DFT results

* (101) surface of α-cristobalite SiO2 with 4.9 Q³ silanols/nm², band of the antisymmetric C-H stretch of CH3 bonded to N (the 2nd highest in wavenumber of 3 such; one mode per cell) at the reacting site after the step O-H* + Mo(NtBu)2(NMe2)2 → O-Mo(NtBu)2(NMe2)* + HNMe2, simulation cell of 1.6 nm²: r2SCAN+rVV10 (remark: not checked against measurements; the product may have lower forms) out-of-plane IR intensity per cell 0.7 km/mol